DFT results

According to transition-state theory on r2SCAN+rVV10 (no better than guessing on published processes), the initial uptake of tetrakis(dimethylamido)hafnium with no inhibitor on amorphous WO3 with 4.1 OH per nm² (a model of tungsten's native oxide) versus amorphous HfO2 with 6.7 OH per nm² (precursor at 10 Pa) (remark: this method missed its lab check on sticking probabilities; first steps on ideal surfaces, not a film's selectivity; one patch of a glass that a learned potential made; this approach missed its lab check on selectivity; uptake on oxidised W may be too high) has a log₁₀ of the uptake selectivity ratio, oxidized W over HfO2, at 150 °C of 0.0, a log₁₀ of the uptake selectivity ratio, oxidized W over HfO2, at 250 °C of 0.0 and a log₁₀ of the uptake selectivity ratio, oxidized W over HfO2, at 350 °C of 0.0.